Computed values

Formula; Space group; Theory; Energy of formation [eV per atom]
AgAuCuPSe4; I-4; PBEsol; -0.04